First-principles data

orthorhombic LaZn$_2$Ga (Amm2, #38) was studied in r2SCAN, where its Im ε$_{inter}$ at ħω = 0.5 eV equals 44, its Im ε$_{inter}$ at ħω = 0.75 eV equals 56, its Im ε$_{inter}$ at ħω = 1 eV equals 50, its Im ε$_{inter}$ at ħω = 1.25 eV equals 37, its Im ε$_{inter}$ at ħω = 1.5 eV equals 35 and its Im ε$_{inter}$ at ħω = 2 eV equals 33.
Within r2SCAN, orthorhombic Ca$_3$AgIn$_2$ (Cmmm, #65) is found to have an Im ε$_{inter}$ at ħω = 3 eV of 7.8 and an Im ε$_{inter}$ at ħω = 5 eV of 3.8.
Within r²SCAN+rVV10, orthorhombic Sr$_3$Bi$_2$O (Cmcm, #63) is found to have an Im ε$_{inter}$ at ħω = 0.5 eV of 4.8, an Im ε$_{inter}$ at ħω = 0.75 eV of 1.5, an Im ε$_{inter}$ at ħω = 1 eV of 1.0, an Im ε$_{inter}$ at ħω = 1.25 eV of 0.89, an Im ε$_{inter}$ at ħω = 1.5 eV of 0.77 and an Im ε$_{inter}$ at ħω = 2 eV of 1.4.
tetragonal CrH$_2$ (I4/mmm, #139) was studied in r2SCAN, where its Im ε$_{inter}$ at ħω = 0.5 eV equals 21, its Im ε$_{inter}$ at ħω = 0.75 eV equals 23, its Im ε$_{inter}$ at ħω = 1 eV equals 17, its Im ε$_{inter}$ at ħω = 1.25 eV equals 17, its Im ε$_{inter}$ at ħω = 1.5 eV equals 17 and its Im ε$_{inter}$ at ħω = 2 eV equals 16.